First-principles data

| Compound | Space group | Case | Functional | Remark | Result |
|---|---|---|---|---|---|
| second intermediate in the cleavage of the Ge–Si bond of the SiGe cluster model GeHF<sub>2</sub>-SiH<sub>3</sub> by OH⁻ in aqueous solution | - | 3 further explicit waters, etchant at 1 mol/L, associative path; at this point: with the bond broken and a new group on the center | B3LYP-D4/C-PCM | - | Ge–Si(leaving group) distance 4.311 angstrom; Ge-O bond length (entering group) 1.750 angstrom; entering group–reaction centre–leaving group bond angle 41 deg |
| Si<sub>3</sub>H<sub>8</sub>* + F* → SiH<sub>3</sub>SiH<sub>2</sub>SiH<sub>2</sub>* + HF* on the Si-terminated IrSi(011) surface (b < a < c) | - | - | harmonic transition-state theory on optB88-vdW//rev-vdW-DF2 | the same calculation in rev-vdW-DF2 missed its lab check on barriers; an adsorbate has partly split | log10 of the backward rate constant in site⁻¹ s⁻¹ at 300 °C and unit coverages -2.5 |
| bixbyite In2O3 | Ia-3 | Mg on In's site, charge +1, spin 1, on the In site with 6 O at a mean 2.19 Å, about C1 symmetry, nucleus: O with 1 Mg at 2.06 Å and 2 In at 2.26 to 2.28 Å, 3.08 Å from the atom with the most spin | DFT-HSE06 | a lower, rearranged state exists | N<sub>p</sub>↑ − N<sub>p</sub>↓ in the atom's PAW sphere 0.575 electrons |
| a-Si<sub>3</sub>N<sub>4</sub> with 4.3 NH<sub>2</sub> sites and 4.3 NH sites per nm² of surface | - | O atom (in C2F3O2; bonded to C, and to Si of the surface) of reacted CF3COOH (split into C2F3O2 (on Si) and H (on N)), surface coverage 0.86 nm⁻² | PBEsol ΔSCF on r2SCAN+rVV10 geometries | not checked against measurements; one small patch, and a learned potential made the glass; the surface is metastable, as it has a lower form; other products may be lower | O 1s core-electron binding energy shift (ΔCEBE) relative to O bound to C in an isolated CF<sub>3</sub>COOH molecule -1.74 eV |
| polar orthorhombic (Pca21) ZrO2 with N on 3.12% of the anion sites and H on 3.12% of the anion sites | - | σ = 0, Zr<sub>32</sub>O<sub>60</sub>N<sub>2</sub>H<sub>2</sub> supercell | DFT (LDA) | - | one third of the trace of the static dielectric tensor at fixed strain 24.4; κ along the long axis a (static, fixed strain) 21.3; strain-clamped static dielectric constant ε<sub>bb</sub> 25.6; static dielectric tensor component ε<sub>33</sub> at fixed strain, with 3 along the polar axis c 26.4 |
| reaction Mo(C6H6)* → Mo(cyclo[CCHCHCHCHCH])* + H* on Mo(110) | - | - | harmonic transition-state theory on rev-vdW-DF2 | this method missed its lab check on barriers | lg(k<sub>fwd</sub>/s⁻¹) at 200 °C 5.3; lg(k<sub>fwd</sub>/s⁻¹) at 300 °C 6.7; lg(k<sub>fwd</sub>/s⁻¹) at 400 °C 7.8; log10 of the backward rate constant in site⁻¹ s⁻¹ at 300 °C and unit coverages 2.5 |
| HfSiO4 | I41/amd | Al on Si's site, charge 0, spin 1/2, about Cs symmetry, nucleus: O with 1 Si at 1.63 Å and 2 Hf at 2.11 to 2.30 Å, 2.79 Å from the atom with the most spin, mean of 2 alike | r2SCAN on HSE06 geometries | a lower, rearranged state exists | electric quadrupole interaction constant eQV_zz/h of O-17 2.57 MHz; spin-up minus spin-down electron count in the atom's Voronoi cell 0.036 electrons |
| a-InGaO (In:Ga = 1:2) | - | Ga atom (bonded to 5 O at 1.88 to 2.07 Å), pristine, quenched model 1 | DFT-r2SCAN | such values missed their lab check; a learned potential made the glass | ⁷¹Ga quadrupole coupling constant (C_Q) 23.8 MHz; η<sub>Q</sub> 0.28 |